First-principles data

According to PBEsol on r2SCAN+rVV10 geometries, a free-standing (001) slab of antipolar orthorhombic (Pbca) HfO$_2$ with 6 cation layers (indexed on a 10.0 × 5.2 × 5.0 Å cell, bare, doped with 2 N for O and 1 O vacancy per 52 Å² cell, dopants in the second cation layer) (remark: not checked against measurements; includes a move of the O vacancy to the surface) has a nitrogen doping energy ΔE for film + NH$_3$ → doped film + H$_2$O of 2.361 eV per N and a doping-induced shift of the dopant-side vacuum level relative to the far-side vacuum level of -0.09 eV.
At the r2SCAN on r2SCAN+rVV10 geometries level, a freestanding (-111)-oriented monoclinic Hf$_{0.5}$Zr$_{0.5}$O$_2$ (P21/c) thin film with a thickness of 6 cation layers (Hf and Zr in alternate planes, with 2 H2O taken up on each face, doped with 2 N for O and 1 O vacancy per 44 Å² cell, dopants in the second cation layer at the face with the higher vacuum level before doping) (remark: not checked against measurements) shows a nitrogen doping energy ΔE for film + NH$_3$ → doped film + H$_2$O of 3.193 eV per N.